{"compound": "Ge4Se3S", "space_group": "P-1", "system": "Bi on Ge's site, an ordered alloy, on the 2i site with 1 S + 2 Se neighbours at a mean 2.53 Å", "method": "r2SCAN+rVV10", "d_min(Bi–S), q = +1 [Å]": 2.64, "Bi off-site displacement, q = +1 [Å]": 0.19, "d_min(Bi–Se), q = -1 [Å]": 2.85, "Bi off-site displacement, q = -1 [Å]": 0.54}